Calculated properties

Task: estimate the r²SCAN result for wurtzite GaN with 16.7% Mg and 16.7% Hf on the cation sublattice (relaxed lattice parameters and positions (zero stress), one Ga₃₂Mg₈Hf₈N₄₈ SQS, no configurational averaging) (remark: the same calculation in r2SCAN+rVV10 missed its lab check).
Answer: high-frequency dielectric constant perpendicular to the c axis 5.55 and electronic dielectric constant along [0001] 5.74

Task: estimate the r2SCAN+rVV10 result for the band of the O-H stretch of OH bonded to Si (the higher in wavenumber of 2 such; 2 modes per cell) at the reacting site after the step Hf-O-H* + HfCl4 → Hf-O-HfCl3* + HCl (earlier: HfCl4 binds at O-H and loses Cl as HCl, then H2O replaces the grafted group's Cl with OH, releasing HCl (three times)) on (101)-oriented alpha-cristobalite SiO₂ with 4.9 Q3 Si-OH surface sites per nm² (computational cell 1.6 nm² in area) (remark: not checked against measurements; the product may have lower forms).
Answer: surface-normal component of the infrared intensity per cell 17 km/mol

Task: estimate the one-shot HSE06 on r2SCAN+rVV10 orbitals and geometries result for an unsupported 9-cation-layer slab model of the (110) surface of cubic fluorite CeO₂ (Fm-3m) (no adsorbates) (remark: not checked against measurements; the k-mesh can miss a band edge).
Answer: IP (average of both sides) 5.67 eV

Task: estimate the transition-state theory on optB88-vdW//r2SCAN+rVV10 result for the reaction C6H18NSi2* + H2O → SiMe3(NHSiMe3) + OH* at a full inhibitor layer of hexamethyldisilazane (bound by SiMe3(NHSiMe3) → Si2C6H18N* + ½ H2; 1.9 per nm²) on bare Ru(0001) (1.57 nm² cell, gas at 10 Pa) (remark: r2SCAN+rVV10 missed its lab check on layers' densities and losses).
Answer: Arrhenius activation energy of the surface reaction starting from the adsorbed state at 250 °C 0.70 eV, lg(k/s⁻¹) for the reaction starting from the adsorbed state, 250 °C 6.7, log10(k_rev/s⁻¹) at 250 °C 5.2, activation energy from the local Arrhenius slope for gaseous product desorption at 250 °C 1.04 eV, common logarithm of k_des in s⁻¹ for the volatile product at 250 °C 7.4 and log10 of the reaction probability per surface collision at 250 °C -6.2